VTiCN (space group R3m) (at 7.5 GPa) was studied in DFT-r2SCAN, where its a equals 2.940 Å, its lattice parameter c equals 14.49 Å, its ρ_calc equals 5.735 g cm⁻³, its ⟨d_NN⟩ equals 2.067 Å, its min. C–1NN distance equals 2.042 Å and its longest C bond length in the first coordination shell equals 2.090 Å.
Ga2Al4P3As3 (space group P3m1) was studied in DFT-r2SCAN, where its a equals 3.929 Å, its lattice parameter c equals 19.42 Å, its ρ_calc equals 3.615 g cm⁻³ and its ⟨d_NN⟩ equals 2.399 Å.
Within DFT-r2SCAN, YNb2B6 (space group P6/mmm) is found to have an a of 5.457 Å, a lattice parameter c of 3.492 Å, a ρ_calc of 6.262 g cm⁻³ and a ⟨d_NN⟩ of 2.009 Å.
Within DFT-r2SCAN, Mg3Zn3S2Te4 (space group Cm) is found to have an a of 18.48 Å, a b-axis lattice constant of 4.267 Å, a lattice parameter c of 8.595 Å, a ρ_calc of 4.254 g cm⁻³, a ⟨d_NN⟩ of 2.519 Å and a conventional-cell β of 103.7 °.
ZrTiNi2Ge4 (space group P4mm) was studied in DFT-r2SCAN, where its a equals 3.746 Å, its lattice parameter c equals 8.734 Å, its ρ_calc equals 7.410 g cm⁻³ and its ⟨d_NN⟩ equals 2.537 Å.
Within r2SCAN+D3(BJ), InGaSTe (space group P3m1) is found to have an a of 3.970 Å, a lattice parameter c of 8.286 Å, a ρ_calc of 5.053 g cm⁻³, a ⟨d_NN⟩ of 2.573 Å and an average distance d_avg from Te to the 3 nearest atoms of 2.767 Å.
Within DFT-r2SCAN, ScTaB4 (space group Immm) is found to have an a of 3.092 Å, a b-axis lattice constant of 5.355 Å, a lattice parameter c of 6.783 Å, a ρ_calc of 7.959 g cm⁻³ and a ⟨d_NN⟩ of 2.002 Å.
CuPbBi (space group F-43m) (at 3 GPa) was studied in DFT-r2SCAN, where its a equals 6.658 Å, its ρ_calc equals 10.80 g cm⁻³, its ⟨d_NN⟩ equals 2.883 Å and its ⟨d_NN⟩ (Pb site, 4-fold coordination) equals 2.883 Å.